AuPt2Ba2 [Immm] was studied in r2SCAN, where its lightness in the CIE L*a*b* color space equals 71, its CIELAB red-green coordinate a* equals 3, its b* value equals 3 and its metric chroma C*ab equals 4.